When Mo((CH3)3CN)2(N(CH3)2)2 adsorbed on Si-terminated tetragonal MoSi2(112) precovered with 4.8 H per nm² (simulation cell of 1.65 nm² in the surface plane) is calculated with rev-vdW-DF2, the net QTAIM charge on the adsorbate is -0.81 e, the change in work function due to adsorption is -1.32 eV and the maximum harmonic vibrational wavenumber of the adsorbate is 3066 cm^-1.
We ran rev-vdW-DF2 on CH$_3$CHOH adsorbed on the Ru(0001) surface precovered with 2.9 × 10^14 CH$_2$CHCH$_2$/cm² (simulation cell of 1.02 nm² in the surface plane) and found that its net QTAIM charge on the adsorbate is -0.32 e, its change in work function due to adsorption is -0.14 eV and its maximum harmonic vibrational wavenumber of the adsorbate is 3385 cm^-1.
We ran rev-vdW-DF2 on OH on EtCp-precovered Ir(211) (1.6 EtCp/nm²) (simulation cell of 1.82 nm² in the surface plane) and found that its net QTAIM charge on the adsorbate is -0.44 e, its change in work function due to adsorption is -0.03 eV and its maximum harmonic vibrational wavenumber of the adsorbate is 3589 cm^-1.